Calculated properties

Q: What does r²SCAN+rVV10 give for Na<sub>4</sub>SeS [No. 141]?
A: The energy spacing of the two uppermost valence bands is 0.00 eV.